r2SCAN run on Fe2CoP (I-4) finished: maximum on-site magnetic moment = 2.73 Bohr magnetons, μ_0M_s = 1.58 T, modulus of the electron spin polarization P(EF) = 61 %, ferromagnetic stabilization energy relative to the lowest competing magnetic order = 61 meV per magnetic atom
r²SCAN+rVV10 run on rock-salt gadolinium arsenide (remark: the magnetic order is undecided) finished: maximum on-site magnetic moment = 7.03 Bohr magnetons, μ_0M_s = 0.00 T, modulus of the electron spin polarization P(EF) = 0.0 %, ferromagnetic stabilization energy relative to the lowest competing magnetic order = -3.9 meV per magnetic atom